crystal, symmetry, case, functional, remark, "change in work of separation per Se solute atom vs. the undoped crystal, without surface relaxation [eV]", peak tensile stress in unrelaxed cleavage [GPa], relative change in cohesive strength (peak traction) vs. the pure crystal [%]
Ru, P6₃/mmc, "cleavage along a (0001) plane doped with Se at Ru sites, Γ_Se = 3.95 nm⁻² (1 per 4 primitive 2D cells), cell charge q = 0, cleaved between atomic planes spaced by 2.13 Å", r2SCAN, not checked against measurements, -2.52, 28.8, -27.3